{"formula": "θ-TaN", "sg": "P-6m2", "case": "Mn atom occupying a Ta lattice site (MnTa)", "xc": "PBEsol", "remark": "not checked against measurements", "defect relaxation volume [Å3]": -2.9, "solute local moment [μB]": 2.6, "defect-induced change in total magnetic moment [μB]": 2.1, "slope of the defect formation energy versus biaxial strain in the (001) plane (tensile positive) [meV/%]": 59, "slope of defect formation energy vs. axial tensile strain, uniaxial stress in the [100] direction [meV/%]": 21}
{"formula": "wurtzite ZnO", "sg": "P6_3mc", "case": "C atom occupying an O lattice site (CO), most stable geometry for each charge state", "xc": "HSE06", "remark": "not checked against measurements", "V_rel (q = 0) [Å3]": 3.2, "dE_f/dε for biaxial strain in the (001) plane, tension positive, q = 0 [meV/%]": -34, "minimum ∂E_form/∂ε over orientations, uniaxial tension along [100] with lateral relaxation, charge state 0 [meV/%]": -23, "strain derivative of the defect formation energy for uniaxial stress along [100] (tensile strain positive), charge state 0, maximum over defect orientations [meV/%]": 17}
{"formula": "HfO2", "sg": "Pca2_1", "case": "Si-O pair (Si_Hf–O_i), most stable geometry for each charge state", "xc": "DD-r2SCAN", "remark": "not checked against measurements", "relaxation volume in charge state +1 with the Fermi level at the valence band maximum [Å3]": 4.5, "V_rel (q = +1, EF = CBM) [Å3]": 6.3}
{"formula": "hexagonal GaN", "case": "As-B pair (AsN–BGa), most stable geometry for each charge state", "xc": "r2SCAN", "remark": "not checked against measurements", "relaxation volume in charge state +1 with the Fermi level at the valence band maximum [Å3]": 5.2, "V_rel (q = +1, EF = CBM) [Å3]": 10.9, "rate of change of the formation energy with equibiaxial tensile strain in (001), charge +1, Fermi level at the top of the valence band [meV/%]": -115, "dE_f/dε for uniaxial stress ∥ [100] (ε > 0 in tension, q = +1, EF = E_VBM, min. over orientations) [meV/%]": -44, "maximum strain derivative of the defect formation energy over orientations, uniaxial tension along [100], charge state +1, Fermi level at the VBM [meV/%]": -29}
{"formula": "bixbyite In2O3", "case": "Cl-vacancy pair (ClO–VO), minimum-energy geometry along the jump path", "xc": "HSE06", "remark": "a rival form or path lies close; not checked against measurements", "relaxation volume in charge state +3 with the Fermi level at the valence band maximum [Å3]": 15.4, "V_rel (q = +3, EF = CBM) [Å3]": 33.3}
{"formula": "4H-SiC", "sg": "P63mc", "case": "Ga on Si's site, in its lowest form at each charge", "xc": "DD-r2SCAN", "remark": "not checked against measurements", "relaxation volume in charge state -1 with the Fermi level at the valence band maximum [Å3]": 4.5, "V_rel (q = -1, EF = CBM) [Å3]": 4.0, "rate of change of the formation energy with equibiaxial tensile strain in (001), charge -1, Fermi level at the top of the valence band [meV/%]": -87, "formation energy strain slope, uniaxial tension ∥ [100], q = -1, EF − E_VBM = 0 [meV/%]": -35}
{"formula": "w-AlN", "case": "Ge-H pair (Ge_Al–H_i), most stable geometry for each charge state", "xc": "DD-r2SCAN", "remark": "the pair may not be bound; not checked against measurements", "relaxation volume in charge state +2 with the Fermi level at the valence band maximum [Å3]": 6.2, "V_rel (q = +2, EF = CBM) [Å3]": 20.2, "rate of change of the formation energy with equibiaxial tensile strain in (001), charge +2, Fermi level at the top of the valence band [meV/%]": 105, "formation energy strain slope, uniaxial tension ∥ [100], q = +2, EF − E_VBM = 0 [meV/%]": 37}
{"formula": "α-Al2O3", "case": "C at an interstitial site (C_i), minimum-energy geometry along the jump path", "xc": "HSE06", "remark": "not checked against measurements", "relaxation volume in charge state -2 with the Fermi level at the valence band maximum [Å3]": 15.1, "V_rel (q = -2, EF = CBM) [Å3]": -1.3}
{"formula": "β-Si3N4", "case": "B-vacancy pair (BSi–VN), most stable geometry for each charge state", "xc": "HSE06", "remark": "not checked against measurements", "V_rel (q = 0) [Å3]": -8.4, "dE_f/dε for biaxial strain in the (001) plane, tension positive, q = 0 [meV/%]": 144, "minimum ∂E_form/∂ε over orientations, uniaxial tension along [100] with lateral relaxation, charge state 0 [meV/%]": -37, "strain derivative of the defect formation energy for uniaxial stress along [100] (tensile strain positive), charge state 0, maximum over defect orientations [meV/%]": 151}
{"formula": "quartz (SiO2)", "sg": "P3_221", "case": "Te atom occupying an O lattice site (TeO), most stable geometry for each charge state", "xc": "HSE06", "remark": "not checked against measurements", "V_rel (q = 0) [Å3]": 52.2, "dE_f/dε for biaxial strain in the (001) plane, tension positive, q = 0 [meV/%]": -199, "minimum ∂E_form/∂ε over orientations, uniaxial tension along [100] with lateral relaxation, charge state 0 [meV/%]": -139, "strain derivative of the defect formation energy for uniaxial stress along [100] (tensile strain positive), charge state 0, maximum over defect orientations [meV/%]": -67}
{"formula": "rutile GeO2", "sg": "P4_2/mnm", "case": "Zn atom occupying a Ge lattice site (ZnGe), most stable geometry for each charge state", "xc": "HSE06", "remark": "not checked against measurements", "V_rel (q = 0) [Å3]": 8.7}
{"formula": "CuAu-type In0.5Ga0.5As", "case": "Ge at an interstitial site (Ge_i), alloy with ordered site occupancies, in the most stable geometry found along its diffusion pathway", "xc": "HSE06", "remark": "a rival form or path lies close; not checked against measurements", "relaxation volume in charge state +2 with the Fermi level at the valence band maximum [Å3]": 29.9, "V_rel (q = +2, EF = CBM) [Å3]": 63.1}